compound; case; method; remark; charge-state 0 formation energy measured from the as-built neutral site [eV]
regular N atom (as a self-trapping site) near the interface of SiO2 on Si3N4; 6.2 Å into the amorphous Si3N4 from interface 2, at a site bonded to 3 Si, Fermi level at the VBM of amorphous Si3N4; DFT (r2SCAN); "one site in one model; not checked against measurements"; 0.00